{"formula": "ThC (thorium monocarbide)", "sg": "C2/m", "xc": "r²SCAN", "remark": "the magnetic order is undecided", "maximum magnetic moment on an individual atom [Bohr magnetons]": 0.08, "saturation magnetic polarisation Js [T]": 0.09, "magnitude of the spin polarization at the Fermi level [%]": 30}
{"formula": "Mo1 Ni3 O6", "sg": "C2/m", "xc": "r2SCAN+U", "remark": "the magnetic order is undecided", "maximum magnetic moment on an individual atom [Bohr magnetons]": 1.71, "saturation magnetic polarisation Js [T]": 0.11, "energy change from FM to the most stable non-FM ordering [meV per magnetic atom]": -60}
{"formula": "B4 Cs3 Fe3 O12", "sg": "P-43m", "xc": "r2SCAN+U", "remark": "the magnetic order is undecided", "maximum magnetic moment on an individual atom [Bohr magnetons]": 3.82, "saturation magnetic polarisation Js [T]": 0.13, "energy change from FM to the most stable non-FM ordering [meV per magnetic atom]": -21}
{"formula": "Al3 Co4 Mn4 N16 P4 Si1", "sg": "P-4", "xc": "r²SCAN", "maximum magnetic moment on an individual atom [Bohr magnetons]": 3.80, "saturation magnetic polarisation Js [T]": 0.32, "magnitude of the spin polarization at the Fermi level [%]": 100, "energy change from FM to the most stable non-FM ordering [meV per magnetic atom]": -219}
{"formula": "Au2 Mn2 O5", "sg": "C2/m", "xc": "r2SCAN+U", "remark": "the magnetic order is undecided", "maximum magnetic moment on an individual atom [Bohr magnetons]": 2.81, "saturation magnetic polarisation Js [T]": 0.59, "magnitude of the spin polarization at the Fermi level [%]": 40, "energy change from FM to the most stable non-FM ordering [meV per magnetic atom]": 1}
{"formula": "F2 Se1 W1", "sg": "C2/c", "xc": "r2SCAN+U+rVV10", "maximum magnetic moment on an individual atom [Bohr magnetons]": 1.40, "saturation magnetic polarisation Js [T]": 0.00, "energy change from FM to the most stable non-FM ordering [meV per magnetic atom]": -66}
{"formula": "Fe4 Ga1 Li1 O8", "sg": "F-43m", "observed": "Li0.5Fe2Ga0.5O4 (alloy): saturation moment per atom 0.4 μB (78 K, quenched from 900 °C)", "xc": "r2SCAN+U", "maximum magnetic moment on an individual atom [Bohr magnetons]": 3.96, "saturation magnetic polarisation Js [T]": 0.00, "energy change from FM to the most stable non-FM ordering [meV per magnetic atom]": -4}
{"formula": "Cl4 Cu2 F1 K1", "sg": "P-1", "xc": "r²SCAN", "remark": "the magnetic order is undecided", "maximum magnetic moment on an individual atom [Bohr magnetons]": 0.86, "saturation magnetic polarisation Js [T]": 0.00, "magnitude of the spin polarization at the Fermi level [%]": 0.00, "energy change from FM to the most stable non-FM ordering [meV per magnetic atom]": -3}